DFT results

PET-OMAD-S (machine-learned potential) predicts that the (110) surface of Pt3Ag5 in P4/mmm (9.9 Å film) has an E_surf of 1.44 J/m2.